Within rVV10, a neutral lanthanum-site vacancy in LaHCl₂ [No. 194] (32-atom supercell) is found to have a net magnetic moment of the simulation cell (spin only) of 1 Bohr magnetons and a highest spin moment of any atom of 0.452 Bohr magnetons.
Iridium at the cobalt position in Mg₂Co₃CuO₈ [No. 160] (1 in every 6 substituted) was studied in optB88-vdW (remark: doubtful: the moment doesn't fit the electron count, so bands are partly filled on this k-mesh), where its net magnetic moment of the simulation cell (spin only) equals 3.421 Bohr magnetons and its highest spin moment of any atom equals 0.418 Bohr magnetons.
Ni substituting for Al in chalcopyrite CuAlS2 [I-42d] (1 in 8) was studied in vdW-DF, where its net magnetic moment of the simulation cell (spin only) equals 2.974 Bohr magnetons and its highest spin moment of any atom equals 1.256 Bohr magnetons.
O substituting for F (1-fold site) in CsSbF4 [C2] (1 in 16) was studied in WC, where its net magnetic moment of the simulation cell (spin only) equals 1 Bohr magnetons and its highest spin moment of any atom equals 0.371 Bohr magnetons.
The neutral niobium self-interstitial in TaNbO₅ [No. 10] (28-atom supercell) was studied in DFT-PBEsol (remark: doubtful: the moment doesn't fit the electron count, so bands are partly filled on this k-mesh), where its net magnetic moment of the simulation cell (spin only) equals 0.757 Bohr magnetons and its highest spin moment of any atom equals 0.273 Bohr magnetons.
Ir substituting for Cu in Cu2ZnSnSe4 [I-42m] (1 in 8) was studied in DFT-PBEsol (remark: doubtful: the moment doesn't fit the electron count, so bands are partly filled on this k-mesh), where its net magnetic moment of the simulation cell (spin only) equals 0.518 Bohr magnetons and its highest spin moment of any atom equals 0.190 Bohr magnetons.
Within v2-sregTM, tin at the tantalum position in Zn₃Ta₂O₈ [No. 15] (1 in every 4 substituted) is found to have a net magnetic moment of the simulation cell (spin only) of 0.999 Bohr magnetons and a highest spin moment of any atom of 0.249 Bohr magnetons.
Within rVV10, manganese at the antimony position (site 4 of 4) in Sb₄Te₃ [No. 166] (doped with 12.5% manganese) (remark: doubtful: the moment doesn't fit the electron count, so bands are partly filled on this k-mesh) is found to have a net magnetic moment of the simulation cell (spin only) of 4.379 Bohr magnetons and a highest spin moment of any atom of 4.070 Bohr magnetons.